First-principles data

1. cubic Ti17Y6O43 (space group F-43m, #216): DFT-r2SCAN E_form -3.4 eV/atom
2. Rh6CuIn5 (space group C2/m): DFT-PBEsol B0 180 GPa
3. tetragonal ZnCa15O16 (space group P4_2/nmc, #137): r²SCAN0 cell volume per atom 14 A^3/atom
4. rhombohedral Cu31BiO48 (space group R3, #146): r²SCAN+U cell volume per atom 10 A^3/atom
5. Ta3Be2Si (space group Pnma): DFT-r2SCAN G-modulus 146 GPa, elastic modulus 356 GPa
6. Lu2PtGe6 (space group C2/m): DFT-r2SCAN E_form -0.6 eV/atom
7. Ga2Te3 (space group P42/mnm): r²SCAN+rVV10 E_form -0.3 eV/atom [lab value: Ga2Te3 (F-43m): formation enthalpy -199 kJ/mol (298 K, calorimetry)]
8. Pb7LaGdTh7Cl48 (space group P1): DFT-HSE06 computed band-gap energy 5.0 eV